{"formula": "tetragonal Rb₂PdSe₆", "sg": "P4̄, no. 81", "xc": "r2SCAN+rVV10", "formation energy [eV per atom]": -0.57}
{"formula": "monoclinic Nd₂MnPdO₆", "sg": "P2₁/c, no. 14", "xc": "r2SCAN+U", "remark": "4f moments left out", "magnetic moment [μB per atom]": 0.00}
{"formula": "Sc2Ti3Co9Al5", "sg": "R3m", "xc": "DFT (PBE)", "magnetic moment [μB per atom]": 0.00}
{"formula": "monoclinic AuGaCl₄", "sg": "C2/m, no. 12", "xc": "rev-vdW-DF2", "density [g/cm³]": 3.98, "energy above competing phases [meV/atom]": 32}
{"formula": "orthorhombic Sc₄Ru₇SiAs₅", "sg": "Amm2, no. 38", "xc": "r2SCAN meta-GGA", "bulk modulus [GPa]": 184}
{"formula": "hexagonal GdPdAs", "sg": "P6₃mc, no. 186", "xc": "r2SCAN meta-GGA", "volume [Å³ per atom]": 20.4}
{"formula": "orthorhombic Ba₂Pd₃Si₅", "sg": "Ibam, no. 72", "xc": "r2SCAN meta-GGA", "magnetic moment [μB per atom]": 0.00}
{"formula": "YNi2Ge2", "sg": "I4/mmm", "case": "no spin", "xc": "DFT (PBE)", "theoretical band gap [eV]": 0.00}
{"formula": "rhombohedral ScNiAl₆", "sg": "R3̄m, no. 166", "xc": "r2SCAN meta-GGA", "density [g/cm³]": 3.02, "cohesive energy [eV/atom]": 3.93, "states at Fermi level [per eV per atom]": 0.43}
{"formula": "orthorhombic LiOsO₂(OH)₂", "sg": "Fdd2, no. 43", "xc": "r2SCAN meta-GGA", "largest atomic moment [μB]": 1.07, "magnetisation [T]": 0.00, "lead of parallel spins over the best other order [meV per magnetic atom]": -262}
{"formula": "tetragonal LuBi₂O₄I", "sg": "P4/mmm, no. 123", "xc": "r2SCAN+rVV10", "magnetic moment [μB per atom]": 0.00}
{"formula": "triclinic NaSi₂O₄(OH)", "sg": "P1, no. 1", "xc": "HSE06 hybrid DFT", "theoretical band gap [eV]": 6.62}
{"formula": "rhombohedral MnPF₆", "sg": "R3̄, no. 148", "xc": "r2SCAN+U", "theoretical band gap [eV]": 2.19}
{"formula": "YCo4B4", "sg": "P42/nmc", "xc": "r2SCAN meta-GGA", "density [g/cm³]": 7.06, "energy above competing phases [meV/atom]": 17}
{"formula": "tetragonal CsTl₄I₅", "sg": "P4/mmm, no. 123", "xc": "rev-vdW-DF2", "remark": "the crystal is unstable", "energy to give off solid I [eV per I atom]": 1.25}
{"formula": "orthorhombic LuMgScSe₄", "sg": "Imma, no. 74", "case": "gap: G0W0, wavelength: 450, thickness: 500", "xc": "G0W0@r2SCAN", "theoretical band gap by G0W0 to which the spectrum is moved [eV]": 2.91}